According to ωB97M-V//ωB97X-D3(BJ), the gas-phase dissociative ionization e⁻ + AsMe2(iPr) → AsMe2 + iPr⁺ + 2 e⁻ (remark: not checked against measurements) has an E<sub>th</sub> (thermochemical, 0 K) of 9.76 eV.
At the r²SCAN level, an O atom (bonded to 2 Ga and 1 Zn at 1.83 to 2.07 Å) in underdense amorphous InGaZnO<sub>4</sub> of density 4.75 g/cm³ (defect-free, quenched sample 5) (remark: such values missed their lab check; a learned potential made the glass; the sign means little, as η is near 1) shows a nuclear quadrupole coupling constant C_Q of ¹⁷O of -5.21 MHz and an electric field gradient asymmetry parameter of 0.94.
At the r²SCAN+rVV10 level, a free-standing (011) film of 8 cation layers cut from polar orthorhombic (Pca21) HfO2 (polar axis c, with 1 H2O taken up on each face and 1 × (H⁺ taken off on the positive face and H⁺ added on the negative face) per 37 Å² cell) (remark: not checked against measurements) shows an interplanar spacing of cation planes 7 and 8, indexed from the surface the polarization points toward of 1.639 Å.
According to r²SCAN, a freestanding NW (wire axis ∥ [111], D = 0.56 nm) of Ag [Fm-3m, cubic] (10 atoms per repeat) (remark: partly reconstructed from the ideal cut) has a DOS at E<sub>F</sub> of 0.241 states/(eV atom).
According to HSE06, oxygen interstitial defect in amorphous In-Ga-Zn oxide of metal composition In:Ga:Zn = 2:1:2 (at a site where it rests at charge 0 as a peroxide ion, with O bonded to Zn at 2.00 Å, In at 2.14 Å, and O bonded to Zn at 1.93 Å, In at 2.27 Å, Fermi level at the conduction band minimum, against ½O2) (remark: a learned potential made the glass; not checked against measurements, and a related check on crystals missed; one site in one model) has an E<sub>f</sub> (q = 0) of 0.65 eV and an E<sub>f</sub> (q = -2) of -0.05 eV.
At the PBE0-D3(BJ)//ωB97X-D3(BJ) level, the gas-phase DEA reaction e⁻ + AlF → Al⁻ + F (remark: not checked against measurements) shows an E<sub>th</sub> (thermochemical, 0 K) of 6.20 eV.
At the PBE0-D3(BJ) level, the gas-phase reaction Hf(MeCp)H3 → Hf(MeCp)H2 + H (remark: not checked against measurements) shows a bond dissociation energy at 298 K (as an enthalpy) of 319.4 kJ/mol and a ΔS of reaction at T = 298 K and p = 1 bar of 130 J/(mol K).
According to transition-state theory on r²SCAN+rVV10, MoOF4 adsorbed on a full inhibitor layer of butanethiol (bound by BuSH → C4H9S* + ½ H2; 5.6 per nm²) on clean TiN(100) (1.78 nm² cell) (remark: not checked against measurements; its electronic state is in doubt; the adsorbed precursor is ionized, so this holds only at about one per cell; the reference layer relaxed to a lower form; with estimated vibrations) has an activation energy for molecular desorption from the Arrhenius equation at 400 °C of 0.57 eV, a lg(A/s⁻¹) for desorption of the undissociated molecule, T = 400 °C of 15.9, a log10[k<sub>des</sub>,mol (s⁻¹)] at 250 °C of 10.4, a log10[k<sub>des</sub>,mol (s⁻¹)] at 400 °C of 11.6 and a log10[k<sub>des</sub>,mol (s⁻¹)] at 550 °C of 12.4.
At the HSE06 on r²SCAN geometries level, an O atom (bonded to 3 Ga; 3.66 Å from the defect) at interstitial H (charge -1; as H on metal; nearest metals Ga at 1.6 Å, Ga at 1.9 Å, Ga at 2.8 Å, Ga at 2.9 Å and Ga at 2.9 Å) in amorphous Ga2O3 (remark: such values missed their lab check; a learned potential made the glass; usually not the lowest form at this charge) shows a nuclear quadrupole coupling constant C_Q of ¹⁷O of 5.73 MHz.
At the r²SCAN level, polar orthorhombic (Pca21) HfO<sub>2</sub> with Sr on 9.38% of the cation sites and compensating vacancies on 4.69% of the O sites (stress-free, one quasi-random Hf29Sr3O61 cell) (remark: not checked against measurements; the polar phase is strongly distorted) shows a unit-cell dimension a of 5.240 Å, a cell parameter b of 5.110 Å and a cell parameter c of 5.142 Å.
At the rev-vdW-DF2 level, C on B's site beside P on N's site in free-standing monolayer h-BN (remark: depends on the cell's size; a lower bound, as the guest's own compounds aren't counted; not checked against measurements) shows a formation energy when neutral (B-rich, with C from graphite and P from black P) of 4.78 eV and a formation energy when neutral (N-rich, with C from graphite and P from black P) of 4.78 eV.
At the r²SCAN level, the (111) CTB in Ge [Fd-3m, cubic] (with 10×10²⁰ free electrons per cm³) shows a normal displacement across the fault (positive for expansion) of 0.00 Å.
According to ωB97M-V//ωB97X-D3(BJ), the gas-phase dissociation BMe(NMe2)⁺ → B(NMe2) + CH3⁺ (remark: not checked against measurements) has an E<sub>diss</sub> at 0 K of 7.02 eV.
According to r²SCAN+rVV10//rev-vdW-DF2, loss of one O atom from adsorbed MoOCl to the surface, forming MoCl* and O*, on Si-terminated Mo<sub>3</sub>Si(110) (remark: the same calculation in rev-vdW-DF2 missed its lab check; no saddle was found on the path) has a maximum energy along the proposed reaction path, relative to the adsorbed reactant of 0.95 eV.
At the r²SCAN level, wurtzite Al0.75Sc0.25N with Y on 16.7% of the cation sites ((0001) film at -2% biaxial strain, one quasi-random Al28Sc12Y8N48 cell) (remark: not checked against measurements) shows a unit-cell dimension a of 3.287 Å and a cell parameter c of 5.204 Å.
According to ωB97X-D3(BJ), the transition state of the gas-phase protolysis Mo(CH2CHCH2)Cp(CO)2 + HCOOH → Mo(HCOO)Cp(CO)2 + CH3CHCH2 (singlet path) has a H···C separation in the nascent bond of 1.26 Å and a MBO(H···C) for the bond being formed of 0.51.